MACE-MPA-0 (machine-learned potential) run on AlAs [P6_3mc, #186], on the lattice of AlP finished: lowest optical phonon at the zone centre (negative if imaginary) = 49.73 cm⁻¹